DFT results

Zn2SnO4 (P4122) with Si on 6.25% of the Zn sites (1.5×10²¹ cm⁻³), periodic array of neutral dopants, site beside 4 O, at the undoped r2SCAN lattice, site symmetry 2, no spin-orbit coupling
functional: TASK on r2SCAN geometries
remark: the same calculation in HSE06 missed its lab check; another form is close in energy, and other methods may prefer it
Burstein–Moss shift ΔEBM (undoped host, rigid bands, same electron concentration): 1.800 eV
optical effective mass for the same electron doping modeled by a rigid Fermi-level shift in the undoped host: 0.619 m_0
unscreened plasmon energy of the undoped host at matched electron density in the rigid-band approximation (RBA): 2.62 eV

Zn2SnO4 (P4122) with Ga on 6.25% of the Zn sites (1.5×10²¹ cm⁻³), periodic array of neutral dopants, site beside 6 O, at the undoped r2SCAN lattice, site symmetry 2, no spin-orbit coupling
functional: TASK on r2SCAN geometries
remark: the same calculation in HSE06 missed its lab check; another form is close in energy, and other methods may prefer it
Burstein–Moss shift ΔEBM (undoped host, rigid bands, same electron concentration): 1.284 eV
optical effective mass for the same electron doping modeled by a rigid Fermi-level shift in the undoped host: 0.487 m_0
unscreened plasmon energy of the undoped host at matched electron density in the rigid-band approximation (RBA): 2.09 eV

wurtzite CdS (P63mc) with Al on 2.78% of the Cd sites (5.5×10²⁰ cm⁻³), periodic array of neutral dopants, at the undoped r2SCAN+rVV10 lattice, no spin-orbit coupling
functional: LAK on r2SCAN geometries
remark: the same calculation in HSE06 missed its lab check
Burstein–Moss shift ΔEBM (undoped host, rigid bands, same electron concentration): 1.026 eV
optical effective mass for the same electron doping modeled by a rigid Fermi-level shift in the undoped host: 0.382 m_0
unscreened plasmon energy of the undoped host at matched electron density in the rigid-band approximation (RBA): 1.41 eV

Ga-site-doped GaSb (F-43m) with 5.5×10²⁰ Si atoms per cm³ (3.12% of that sublattice), without spin-orbit coupling, r2SCAN+rVV10 cell size and shape kept as before doping, periodically spaced neutral dopants
functional: r2SCAN
remark: the same calculation in HSE06 missed its lab check; the sampled k-points may miss some valleys
absorption-edge blueshift for the pristine host with as many added electrons and a uniform compensating background: 0.587 eV
m*_opt (undoped host + jellium, same electron concentration): 0.170 m_0
unscreened plasma frequency of the undoped host with the same number of electrons in a jellium background: 2.11 eV

bulk ZnTe (F-43m) in which Na substitutes for 6.25% of the Zn (N_Na = 1.1×10²¹ cm⁻³), without spin-orbit coupling, r2SCAN+rVV10 cell size and shape kept as before doping, periodically spaced neutral dopants
functional: r2SCAN
remark: the same calculation in HSE06 missed its lab check
increase in the optical gap ΔEg,opt (undoped host, rigid bands, equal hole density): 0.454 eV
optical effective mass of the undoped host at the same hole concentration in the rigid-band approximation: 0.543 m_0
unscreened plasma energy of the undoped host in the rigid-band approximation at the same hole concentration: 1.68 eV

Te-site-doped ZnTe (F-43m) with 5.6×10²⁰ N atoms per cm³ (3.12% of that sublattice), without spin-orbit coupling, r2SCAN+rVV10 cell size and shape kept as before doping, periodically spaced neutral dopants
functional: LAK on r2SCAN geometries
remark: the same calculation in HSE06 missed its lab check
increase in the optical gap ΔEg,opt (undoped host, rigid bands, equal hole density): 0.291 eV
optical effective mass of the undoped host at the same hole concentration in the rigid-band approximation: 0.528 m_0
unscreened plasma energy of the undoped host in the rigid-band approximation at the same hole concentration: 1.21 eV

γ-InSe (R3m) doped with P on 2% of the Se sites (3.4×10²⁰ cm⁻³), bulk layered material, dopants in the neutral charge state, periodically repeated, on the site beside 3 In below the midplane of its layer (along z), pristine-host r2SCAN+rVV10 cell, 3m point symmetry, without SOC
functional: LAK on r2SCAN+rVV10 geometries
remark: the same calculation in HSE06 missed its lab check; another form is close in energy, and other methods may prefer it
blue shift of the absorption edge: 0.369 eV
m*h,opt: 0.519 m_0
unscreened Drude plasma energy: 0.950 eV

Cd-site-doped CdTe (F-43m) with 2.3×10²⁰ Na atoms per cm³ (1.56% of that sublattice), without spin-orbit coupling, r2SCAN+rVV10 cell size and shape kept as before doping, periodically spaced neutral dopants
functional: TASK on r2SCAN geometries
remark: the same calculation in HSE06 missed its lab check
increase in the optical gap ΔEg,opt (undoped host, rigid bands, equal hole density): 0.161 eV
optical effective mass of the undoped host at the same hole concentration in the rigid-band approximation: 0.604 m_0
unscreened plasma energy of the undoped host in the rigid-band approximation at the same hole concentration: 0.718 eV

γ-InSe (R3m) doped with Si on 2% of the In sites (3.4×10²⁰ cm⁻³), bulk, neutral dopants in a periodic supercell, site with 3 Se and 1 In neighbors below the layer midplane (along z), pristine r2SCAN+rVV10 lattice constants, 3m site symmetry, SOC neglected
functional: r2SCAN on r2SCAN+rVV10 geometries
remark: the same calculation in HSE06 missed its lab check; another form is close in energy, and other methods may prefer it
Burstein–Moss shift ΔEBM (undoped host, rigid bands, same electron concentration): 0.831 eV
optical effective mass for the same electron doping modeled by a rigid Fermi-level shift in the undoped host: 0.314 m_0
unscreened plasmon energy of the undoped host at matched electron density in the rigid-band approximation (RBA): 1.22 eV

MgZnO2, Pmc2₁ phase, with 12.5% of Mg replaced by Si (2.6 × 10^21 cm^-3), ordered alloy supercell, periodic charge-neutral doping, pristine r2SCAN lattice constants, SOC not included
functional: TASK on r2SCAN geometries
remark: the same calculation in HSE06 missed its lab check
Burstein–Moss shift ΔEBM (undoped host, rigid bands, same electron concentration): 2.138 eV
optical effective mass for the same electron doping modeled by a rigid Fermi-level shift in the undoped host: 0.762 m_0
unscreened plasmon energy of the undoped host at matched electron density in the rigid-band approximation (RBA): 3.09 eV